DFT results

Calculations on a monoclinic scandium oxyfluoride(010) slab in P21/c (5.1 Å thick film) with DFT-LDA (remark: doubtful: it includes the strain energy of another functional's geometry) yield a surface energy per unit area of 2.18 J/m^2.
Calculations on intermetallic AgCu5 in P4/mmm with GGA-PBEsol yield a cell volume per atom of 12.3 Å^3/atom.
Calculations on a neutral V_{S} center (site 6 of 6) in S6TeZn7 in R3m (42-atom supercell, elemental reference states) with r²SCAN yield a formation enthalpy of 3.90 eV.
Calculations on a (10-10) slab of scandium zinc silicide Sc3Zn4Si2 in P-62m (22.2 Å thick film) with GGA-PBEsol yield a work function Φ of 3.41 eV.